Simulation summary

DD-PBE0 on HSE06 geometries gives the silicon–vacancy complex (SiAl–VAl) in aluminum nitride (AlN) (charge 0, spin 1, about C1 symmetry, nucleus: Al with 4 N at 1.87 to 1.89 Å, 3.79 Å from the atom with the most spin, mean of 2 alike) (remark: the isotropic part lacks core polarization) an isotropic ²⁷Al hyperfine coupling a of -13.9 MHz and an axial ²⁷Al hyperfine coupling b (A∥ = a + 2b) of 0.55 MHz.
r2SCAN on HSE06 geometries predicts that the gallium–nitrogen complex (GaAl–NO) in α-alumina in R-3c (charge 0, spin 1/2, about C1 symmetry, nucleus: Al with 5 O at 1.86 to 2.00 Å and 1 N at 1.89 Å, 1.89 Å from the atom with the most spin) (remark: the isotropic part lacks core polarization) has an isotropic ²⁷Al hyperfine coupling a of -23.7 MHz and an axial ²⁷Al hyperfine coupling b (A∥ = a + 2b) of 1.23 MHz.